With DFT (r2SCAN), we obtain for the H_i-As_Si associate in alpha-quartz silicon(IV) oxide in P3_221 (N↑ − N↓ equivalent to 1 μB at q = -1 and 0 μB at q = -2, higher-lying local minimum at q = -2) (remark: it has rearranged away from the named sites; one charge is never the lowest (negative U); the pair isn't bound at some charges; one vibration describes it poorly; one charge would lose its carrier to a band; such values missed their lab check) a Huang–Rhys S of the final charge state -1 after a vertical transition at the geometry of charge state -2 of 88, an effective mode energy in charge state -1, one-dimensional -1/-2 configuration coordinate of 17 meV, a Huang–Rhys S of the final charge state -2 after a vertical transition at the geometry of charge state -1 of 51, an effective mode energy in charge state -2, one-dimensional -1/-2 configuration coordinate of 18 meV and an emission FWHM at 0 K for hole capture in charge state -2 of 0.59 eV.

With DD-r2SCAN, we obtain for the H_i-H_i associate in monoclinic hafnium(IV) oxide (N↑ − N↓ equivalent to 1 μB at q = -1 and 0 μB at q = -2, higher-lying local minimum at q = -2) (remark: one charge is never the lowest (negative U); the pair isn't bound at some charges; one vibration describes it poorly; such values missed their lab check) a Huang–Rhys S of the final charge state -1 after a vertical transition at the geometry of charge state -2 of 25, an effective mode energy in charge state -1, one-dimensional -1/-2 configuration coordinate of 108 meV, a Huang–Rhys S of the final charge state -2 after a vertical transition at the geometry of charge state -1 of 55 and an effective mode energy in charge state -2, one-dimensional -1/-2 configuration coordinate of 40 meV.

Calculations on the Pt_i defect in beta-trisilicon tetranitride in P6_3/m (net spin moment: 1 μB for charge +1, 0 μB for charge 0) with hybrid DFT (HSE06) (remark: one vibration describes it poorly; such values missed their lab check) yield a Huang–Rhys S of the final charge state +1 after a vertical transition at the geometry of charge state 0 of 86, an effective mode energy in charge state +1, one-dimensional +1/0 configuration coordinate of 10 meV, a Huang–Rhys S of the final charge state 0 after a vertical transition at the geometry of charge state +1 of 92, an effective mode energy in charge state 0, one-dimensional +1/0 configuration coordinate of 13 meV and a full width at half maximum of the emission band at 0 K for electron capture at charge +1 of 0.41 eV.

Calculations on the v_Al defect in α-aluminum(III) oxide in R-3c (N↑ − N↓ equivalent to 2 μB at q = +1 and 3 μB at q = 0, higher-lying local minimum at q = 0) with HISS (remark: a lower electronic state was found; one vibration describes it poorly; such values missed their lab check) yield a Huang–Rhys S of the final charge state +1 after a vertical transition at the geometry of charge state 0 of 14, an effective mode energy in charge state +1, one-dimensional +1/0 configuration coordinate of 120 meV, a Huang–Rhys S of the final charge state 0 after a vertical transition at the geometry of charge state +1 of 120, an effective mode energy in charge state 0, one-dimensional +1/0 configuration coordinate of 47 meV and a full width at half maximum of the emission band at 0 K for electron capture at charge +1 of 1.33 eV.